Calculated properties

compound	symmetry	case	theory	remark	result	experiment
vanadium(III) oxyfluoride (VOF)	P2_1/c	uniaxial [001] strain of +0.5%	DFT-PBEsol	-	cell volume per atom 10.0 Å^3/atom	-
LaBi3	Pm-3m	-	DFT-PBE	-	cell volume per atom 31.7 Å^3/atom	-
Na2YAuCl6	Fm-3m	at a pressure of 4 GPa	GLLB-SC	-	calculated minimum direct band gap 4.532 eV	-
Zr4CN3	Pm-3m	at a pressure of 7.5 GPa	LDA (VWN)	-	density of states within about 0.2 eV of the Fermi energy 0.284 states/eV per atom	-
LiZnBiS4	I-4	at a pressure of 0.5 GPa	DFT-HSE06	-	calculated minimum direct band gap 1.564 eV	-
CuBiH4	R-3m	-	DFT-PBE	-	E_form 0.58 eV/atom	-
InGaAl2O6	R3	-	SCAN	-	calculated band gap E_g 3.73 eV	-
NiPd	R-3m	-	DFT-PBE	-	density of states within about 0.2 eV of the Fermi energy 1.629 states/eV per atom; mean Fermi speed 2.816 10⁵ m/s; degree of spin polarisation around E_F -77.61 %; highest spin magnetic moment among all atomic sites 0.803 μ_B; orientationally averaged unscreened plasma frequency 6.450 eV; ω_p (basal plane) 6.416 eV	-
indium monophosphide (InP)	R-3m	-	PBE+D3(BJ)	-	bulk modulus K 58 GPa	InP (F-43m): bulk modulus 72.9 GPa
CrMoN2	P4/mmm	-	WC	doubtful: it includes the strain energy of another functional's geometry	E_form -0.35 eV/atom	-
TiSiC2	P3m1	at a pressure of 6 GPa	r2SCANh	-	calculated band gap E_g 1.93 eV	-
CdHg2Zn2S5	Imm2	-	PBE+D3(BJ)	-	m_e* 0.09 m0	-
NbWS4	Cm	+2% isotropic strain within the (100) plane	SCAN	-	calculated band gap E_g 0.00 eV	-
Ge9SnSi2	Cm	+3% uniaxial strain along [010]	DFT-PBEsol	-	strain energy E_s 7.515 meV/atom; uniaxial normal stress (compression negative) 3.415 GPa	-
PbGeSi4N8	Pm	-	PET-MAD-S 1.6 (machine-learned potential)	-	minimum optical phonon frequency ω_min at the Γ point (imaginary modes negative) 61.43 1/cm	-
YSc2In2N5	R3m	+3% biaxial strain in the (0001) plane	WC	-	m_e* 0.59 m0	-